orthorhombic ZnSiN2 (space group Pna2_1), (100) facet, 10.5 Å film
functional: HSE06@PBE
computed minimum direct band gap: 3.481 eV

tetragonal TiCoNiSi6 (space group I4mm)
functional: DFT (PBE)
near-Fermi-level density of states (DOS, window half-width ≈ 0.2 eV): 0.351 states/eV per atom

orthorhombic TiSiO4 (space group Cmmm)
functional: GLLB-SC
computed energy gap: 2.96 eV

ilmenite-type LiNbO3 (space group R-3), (0001) surface, 18.9 Å film
functional: HSE06@PBE
computed energy gap: 5.92 eV
expt.: bulk LiNbO3 (R3c): optical gap 3.8 eV (single crystal, onset of fundamental absorption, approximate)

rhombohedral ScIn2AlO6 (space group R3)
functional: DFT (PBEsol)
GH: 85.90 GPa
Hill-averaged Young's modulus: 222.5 GPa
C11: 330.8 GPa
C12: 153.2 GPa
C13: 111.0 GPa
C33: 247.8 GPa

cubic In2O3
functional: HSE06@PBE
computed width of the largest electronic gap close to EF: 2.279 eV
computed occupied-unoccupied gap: 2.279 eV
expt.: band gap 2.61 eV

trigonal SnGe2SeTe2 (space group P3m1), As_Se, 1 in 4
functional: rev-vdW-DF2
unit-cell parameter a: 4.170 angstrom
cell parameter along the c axis: 10.82 angstrom
average of the 6 shortest interatomic distances from the doping site: 2.811 angstrom
ΔV/V (per-atom volumes): -1.488 %

cubic Rb2SbCl6 (space group Fm-3m), (111) facet, 11.7 Å film
functional: optB88-vdW
remark: doubtful: it includes the strain energy of another functional's geometry
E_surf: 0.19 J m⁻²

tetragonal ordered Sn0.125Si0.25Ge0.625 (space group P-42m)
functional: DFT (r2SCAN)
E_mix (ref. Si3Ge5 and Sn3Ge5, both P-43m): 30.00 meV per atom

rhombohedral InAlS3 (space group R3c), neutral Al_i, 30-atom cell
functional: DFT (r2SCAN)
max. displacement of host atoms: 1.749 angstrom

rhombohedral YAlO3 (space group R-3c), (11-20) facet, 7.9 Å film
functional: DFT (PBEsol)
valence band maximum below the vacuum level: 6.50 eV

monoclinic Bi3SbTe6 (space group Cm)
functional: DFT (LDA)
remark: doubtful: the gap is so narrow that the bands may be crossed or inverted
computed minimum direct band gap: 0.093 eV

monoclinic Ba3Cd2Sb4 (space group C2/m), (010) facet, 4.9 Å film
functional: DFT (LDA)
computed energy gap: 0.42 eV

tetragonal TiCd (space group P4/nmm), (100) facet, 5.7 Å film
functional: DFT (PBEsol)
⟨dNN⟩: 2.745 angstrom
height difference between the highest and lowest nuclei in the film: 4.263 angstrom
minimum distance between any two atoms: 2.630 angstrom

trigonal ordered Sc0.5In0.25Al0.25N (space group P3m1), (11-20) facet, 3.5 Å film
functional: DFT (PBE)
electron affinity (EA): 2.71 eV

C54 TiGe2, (001) facet, 8.8 Å film
functional: revPBE
near-Fermi-level density of states (DOS, window half-width ≈ 0.2 eV): 0.939 states/eV per atom

rhombohedral ordered In0.4Ga0.4Al0.2P (space group R3m), (11-20) facet, 6.0 Å film
functional: DFT (PBEsol)
⟨dNN⟩: 2.375 angstrom
height difference between the highest and lowest nuclei in the film: 4.642 angstrom
minimum distance between any two atoms: 2.319 angstrom

fluorite-type Al2Cu, neutral C_i, 24-atom cell
functional: DFT (LDA)
near-Fermi-level density of states (DOS, window half-width ≈ 0.4 eV): 0.287 states/eV per atom

tetragonal Ni2B (space group I4/mcm), neutral V_Ni, 24-atom cell
functional: DFT (r2SCAN)
near-Fermi-level density of states (DOS, window half-width ≈ 0.4 eV): 0.610 states/eV per atom

orthorhombic BiSeI (space group Pnma), (010) facet, 6.3 Å film
functional: DFT (PBE)
computed energy gap: 1.45 eV
expt.: bulk BiSeI (Pnma): optical gap 1.28 eV (optical absorption)

delta′-NbN (space group P63/mmc), (10-10) surface, 10.2 Å film
functional: rev-vdW-DF2
remark: doubtful: it includes the strain energy of another functional's geometry
E_surf: 2.60 J m⁻²

beta-W, (111) facet, 8.4 Å film
functional: spline MEAM (force field)
E_surf: 3.18 J m⁻²
expt.: W (Im-3m): mean surface energy 2.9 J/m²

monoclinic LuScGe2O7 (space group C2)
functional: DFT (r2SCAN)
remark: doubtful: it includes the strain energy of another functional's geometry
formation energy per atom: -2.79 eV atom⁻¹

hexagonal CaLiAs (space group P-62m), (10-10) facet, 18.6 Å film
functional: HSE06@PBE
valence band maximum below the vacuum level: 3.34 eV